Q: What does hybrid DFT (HSE06) give for Ti on Ga's site next to a vacancy of Ga in β-Ga2O3 (C2/m) (charge +1, spin 1/2, on the Ga site with 4 O at a mean 1.84 Å and the Ga site with 4 O at a mean 1.84 Å, about C2 symmetry, nucleus: Ga with 4 O at 1.82 to 1.87 Å, 3.53 Å from the atom with the most spin, mean of 2 alike) (remark: the ground state is unsure; may be spin-contaminated; the isotropic part lacks core polarization)?
A: The isotropic hyperfine parameter a(⁶⁹Ga) is 49.6 MHz and the dipolar hyperfine coupling T(⁶⁹Ga) (A∥ = A_iso + 2T) is -1.19 MHz.